Simulation summary

formula & symmetry & system & functional & remark & result \\
\hline
ordered Sn$_{0.5}$GeSi$_{0.5}$Pb & Cm & - & r2SCAN+rVV10 & doubtful: it includes the strain energy of another functional's geometry & heat of formation 0.24 eV/atom \\
FeIrSi$_{2}$Y & I$\bar{4}$m2 & Al$_{\mathrm{Fe}}$, substitution level 1/5 & DFT (r2SCAN) & - & lattice parameter a 4.012 Å; cell length c 9.838 Å; average distance from the dopant site to its 4 nearest neighbors 2.508 Å; atomic volume change ΔΩ/Ω$_{0}$ 1.185 % \\
CoGa$_{2}$Ir & P4/mmm & - & PET-OMat-S (machine-learned potential) & - & heat of formation -0.33 eV/atom \\
(10$\bar{1}$0)-oriented B$_{3}$Ir$_{2}$ surface & P6$_{3}$/mmc & 10.7-Å-thick slab & DFT (LDA) & doubtful: it includes the strain energy of another functional's geometry & surface energy per unit area 2.09 J m⁻² \\